1. NbMoN [P4/nmm], V_Nb^×, 24-atom cell, from the pure elements: HSE06 (remark: doubtful: it includes the strain energy of another functional's geometry) formation energy 3.81 eV
2. (100)-oriented YRh2Zn2 surface [P4/mbm], 10.8 Å film: HISS density of states within about 0.2 eV of the Fermi level 0.341 states/eV per atom
3. Ca4O3F2 [C2/m], Cl substituting for O (6-fold site), 1 in 9: PBEsol (remark: doubtful: two programs disagree under PBEsol) substitution energy 3.54 eV
4. (110)-oriented Mg2AuSn surface [P4/mmm], 11.5 Å film: HSE03+SOC (remark: doubtful) density of states within about 0.2 eV of the Fermi level 0.365 states/eV per atom